Computed values

| Crystal | Case | Functional | Remark | Result |
|---|---|---|---|---|
| a-SiO$_2$ (4.1 OH/nm²) | reaction [C2H3O2]* + Ru(dmpd)2 → dmpd* + [C2H3O2]Ru(dmpd) (Ru(dmpd)2 = bis(2,4-dimethylpentadienyl)ruthenium) at a full inhibitor layer of acetic acid (bound by AcOH + OH* → C2H3O2* + H2O; 3.4 per nm²), less one molecule per cell,, surface cell area 1.45 nm² | rev-vdW-DF2//r2SCAN+rVV10 | not checked against measurements; a spectator ligand has slipped on or left its metal; one patch of a glass that a learned potential made; the slab has a lower form | reaction energy to the adsorbed products, relative to the separated reactants 0.67 eV |
| CH$_3$CH$_2$CH$_2$CH(a) → CH$_3$CH$_2$CH$_2$C(a) + H(a) on the Ni(111) facet | - | optB88-vdW//rev-vdW-DF2 | not checked against measurements | reaction energy at infinite separation of the adsorbed species -0.61 eV |
| splitting of adsorbed CHCHCHCHC into adsorbed CCHCHCHC and one hydrogen adatom on the silicon-terminated (10-11) plane of hexagonal MoSi$_2$ | - | RPBE//rev-vdW-DF2 | not checked against measurements | reaction energy at infinite separation of the adsorbed species 0.31 eV |
| Si0.5Ge0.5(100)-(2×1), with one Cl on each dimer atom | reaction Cl* + Si2H6 → SiH3* + SiH3Cl, 1.22 nm² cell | optB88-vdW//r2SCAN+rVV10 | not checked against measurements; one random arrangement of the alloy | reaction energy to the adsorbed products, relative to the separated reactants -0.71 eV; ΔE$_r$ for non-interacting reactants going to non-interacting products -0.67 eV; product desorption energy 0.04 eV |
| Al–C$_2$H$_5$ bond cleavage in adsorbed Al(C$_2$H$_5$), giving Al* + C$_2$H$_5$*, on Al/Ir-terminated IrAl(110) | - | RPBE//rev-vdW-DF2 | this method puts whole depositions too far uphill | reaction energy at infinite separation of the adsorbed species 1.09 eV |
| SiH(CH$_3$)$_3$(ads) → SiH(CH$_3$)$_2$(ads) + CH$_3$(ads) on Mo(110) | - | rev-vdW-DF2 | not checked against measurements | reaction energy at infinite separation of the adsorbed species -1.74 eV |
| Ti(NH$_3$)Cl$_4$* → Ti(HCl)(NH$_2$)Cl$_3$* on N/Ti-terminated TiN(100) | - | r2SCAN+rVV10//rev-vdW-DF2 | this method puts whole depositions too far uphill | reaction energy at infinite separation of the adsorbed species 1.46 eV |
| hydrogenated amorphous carbon (a-C:H) with 36% H (modelled as C96H54) | reaction C=C + HF → C(F)-CH of one molecule with one C=C bond, at one 1.35 Å bond picked as typical, with the attacked C bonded to 3 C, and the double bond's other C to 1 H and 2 C at angles of 120° and 124° to the bond | PBE0-D3(BJ) on r2SCAN+rVV10 geometries | the same calculation in r2SCAN+rVV10 missed its lab check on reaction energies; the glass is a bond-switching model | energy of reaction from the separated gas molecule and glass, negative when energetically favored 0.01 eV |
| β-Si3N4(0001) with 6.0 OH and 6.0 NH per nm² | reaction C3H9OSi* + H* → C3H10OSi at a full inhibitor layer of (dimethylamino)trimethylsilane (bound by SiMe3(NMe2) + H* → SiC3H9* + C2H7N; 2.0 per nm²), 1.50 nm² cell | ωB97M-V//r2SCAN+rVV10 | r2SCAN+rVV10 missed its lab check on layers' densities and losses; the product isn't quite the equation's; the slab has a lower form | reaction energy to the separated products 4.44 eV |
| the reaction HCOOH* → CHOH* + O* on Rh(111) precovered with 6.0 CO per nm² | 1.01 nm² cell | r2SCAN+rVV10//rev-vdW-DF2 | not checked against measurements; the slab's lower magnetic state isn't used | reaction energy at infinite separation of the adsorbed species 0.50 eV |
| the reaction HF* → F* + H* on Ru(0001) | - | rev-vdW-DF2 | not checked against measurements | reaction energy at infinite separation of the adsorbed species -0.79 eV |
| the reaction Ir(cyclo[C(CHCH3)CHCHCHCH])(cod)* → Ir(cod)* + cyclo[C(CHCH3)CHCHCHCH]* on Ir(111) | cod: 1,5-cyclooctadiene | RPBE//rev-vdW-DF2 | this method puts whole depositions too far uphill | reaction energy at infinite separation of the adsorbed species -0.87 eV |
| the reaction Ti(N(CH3)2)2Cl2* + SiI3* → Ti(N(CH3)2)2Cl* + SiClI3* on Si-terminated C54-TiSi2(111) | - | r2SCAN+rVV10//rev-vdW-DF2 | this method puts whole depositions too far uphill | reaction energy at infinite separation of the adsorbed species 1.44 eV |
| the reaction Ti(CH3)F3* + H* → TiF3* + CH4* on Al-terminated Al3Ti(110) | - | rev-vdW-DF2 | this method puts whole depositions too far uphill | reaction energy at infinite separation of the adsorbed species 0.14 eV |
| Al(C$_2$H$_5$)$_2$F* dissociation to Al(C$_2$H$_5$)F* + C$_2$H$_5$* on Al$_3$Ta(110)-Al | - | RPBE//rev-vdW-DF2 | this method puts whole depositions too far uphill | reaction energy at infinite separation of the adsorbed species 0.03 eV |
| H atom transfer from adsorbed CH$_3$C(CH$_3$)N to the Si-terminated TaSi$_2$(10-12) surface, leaving CH$_3$C(CH$_2$)N* | - | r2SCAN+rVV10//rev-vdW-DF2 | not checked against measurements; the surface itself rearranges | reaction energy at infinite separation of the adsorbed species -0.12 eV |
| H atom transfer from adsorbed CHOH to the Al-terminated RuAl(100) surface, leaving COH* | - | rev-vdW-DF2 | not checked against measurements | reaction energy at infinite separation of the adsorbed species 0.58 eV |
| NH$_2$/NH$_3$-terminated AlN(0001), with NH$_2$ on 3/4 and NH$_3$ on 1/4 of the topmost Al atoms | reaction N-H* + Ru(acac)3 → N-Ru(acac)2* + Hacac (Ru(acac)3 = tris(acetylacetonato)ruthenium), surface cell area 1.00 nm² | rev-vdW-DF2//r2SCAN+rVV10 | not checked against measurements; the polar slab has an unscreened field | reaction energy to the adsorbed products, relative to the separated reactants 0.22 eV; ΔE$_r$ for non-interacting reactants going to non-interacting products 0.63 eV; product desorption energy 0.41 eV |
| surface reaction CH$_2$C(CH$_2$)NC(CH$_3$)NCCH$_2$(a) → CH$_3$C(N)NC(CH$_2$)CH$_2$(a) + CH$_2$C(a) over Ni-terminated Ni$_2$Si(100) (δ phase, axes b < a < c) | - | rev-vdW-DF2 | not checked against measurements | reaction energy at infinite separation of the adsorbed species 0.01 eV |
| amorphous TiSi2O6 | reaction Ti-O + H2O → Ti-OH + H-O of one molecule with one Ti-O bond, at one 1.75 Å bond picked for a low transition state, with the attacked Ti bonded to 4 O, and the leaving O to 2 Ti at an angle of 99° to the bond | r2SCAN+rVV10 | this method missed its lab check on reaction energies; a learned potential made the glass; other bonds change too; the search is unsure in glasses with a metal; the attacked bond doesn't fully break; counted from a lower form of the glass | energy of reaction from the separated gas molecule and glass, negative when energetically favored -1.27 eV |
| reaction chain-C6* → 2 CCC* on Si-terminated MnP-type RhSi(011) (axes b < a < c) | chain-C6: a chain of bare carbon atoms | RPBE//rev-vdW-DF2 | not checked against measurements | reaction energy at infinite separation of the adsorbed species 1.29 eV |
| the reaction SiHCH3* → SiCH3* + H* on Si-terminated NiSi2(111) | - | rev-vdW-DF2 | not checked against measurements | reaction energy at infinite separation of the adsorbed species -0.04 eV |
| the reaction Cu(CF3C(O)CC(CF3)O)(hfac)* → Cu(hfac)* + CF3C(O)CC(CF3)O* on Al-terminated θ-CuAl2(001) | hfac: hexafluoroacetylacetonate | RPBE//rev-vdW-DF2 | this method puts whole depositions too far uphill | reaction energy at infinite separation of the adsorbed species -1.16 eV |
| H atom transfer from adsorbed C$_2$H$_6$ to the Si-terminated NbSi$_2$(10-12) surface, leaving C$_2$H$_5$* | - | r2SCAN+rVV10//rev-vdW-DF2 | not checked against measurements | reaction energy at infinite separation of the adsorbed species -0.58 eV |
| CH$_3$N(CH$_3$)NH* dissociation into N(CH$_3$)$_2$* + NH* on the nitrogen-terminated (10-11) surface of ε-TaN | - | r2SCAN+rVV10//rev-vdW-DF2 | not checked against measurements | reaction energy at infinite separation of the adsorbed species -2.53 eV |
| hydroxylated ZnO (wurtzite) (0001), 5.6 bridging OH/nm^2 | reaction O-H* + SiMe3(NMe2) → O-SiMe3* + HNMe2 (first ligand exchange), 1.08 nm² supercell | RPBE//r2SCAN+rVV10 | not checked against measurements; the polar slab has an unscreened field | energy change on going from the separated reactants to the separated products -0.42 eV; reaction energy excluding product desorption (separated reactants to adsorbed products) -0.32 eV; E$_{des}$ of the gaseous product -0.10 eV |
| surface reaction IrF$_2$(ads) + H(ads) → IrF(ads) + HF(ads) on Si-terminated IrSi(011) (lattice parameters b < a < c) | - | optB88-vdW//rev-vdW-DF2 | this method puts whole depositions too far uphill | reaction energy at infinite separation of the adsorbed species -0.50 eV |
| clean Si(001)-2×1 at an in-plane strain of −1.5% | reaction Bi (second layer) + Si (top layer) → Bi (top layer) + Si (second layer) (direct exchange between the top two layers; the two bonded atoms swap places directly, with no adatom or vacancy to help), 2.29 nm² supercell | HSE06-D3(BJ)//r2SCAN+rVV10 | not checked against measurements; its electronic state is in doubt | reaction energy (ΔE$_{rxn}$) -1.61 eV |
| amorphous SiOCN with 11% H (modelled as Si40O40N18C10H14) | reaction Si-O + NH3 → Si-NH2 + H-O of one molecule with one Si-O bond, at one 1.63 Å bond picked as typical, with the attacked Si bonded to 1 O, 2 N and 1 C, and the leaving O to 2 Si at an angle of 114° to the bond | PBE0-D3(BJ) on r2SCAN+rVV10 geometries | the same calculation in r2SCAN+rVV10 missed its lab check on reaction energies; the glass is a bond-switching model | energy of reaction from the separated gas molecule and glass, negative when energetically favored 1.71 eV |
| hydroxylated m-ZrO$_2$(-111), bridging OH coverage 4.5 nm⁻² | reaction C3H9OSi* + H2O → C3H10OSi + OH* at a full inhibitor layer of (dimethylamino)trimethylsilane (bound by SiMe3(NMe2) + H* → SiC3H9* + C2H7N; 3.0 per nm²), surface cell area 1.33 nm² | r2SCAN+rVV10 | this method missed its lab check on layers' densities and losses | reaction energy to the adsorbed products, relative to the separated reactants -0.13 eV; ΔE$_r$ for non-interacting reactants going to non-interacting products 0.72 eV; product desorption energy 0.84 eV |
| the reaction CH3CH(CH2)NC(CH3)NCH(CH3)CH3* → CH3CH(CH)NC(CH3)NCH(CH3)CH3* + H* on Co(0001) | - | rev-vdW-DF2 | not checked against measurements | reaction energy at infinite separation of the adsorbed species -0.08 eV |
| surface reaction CH$_2$NH$_2$_ads → CHNH$_2$_ads + H_ads on CoSi(100), Co/Si termination | - | optB88-vdW//rev-vdW-DF2 | not checked against measurements | reaction energy at infinite separation of the adsorbed species 0.35 eV |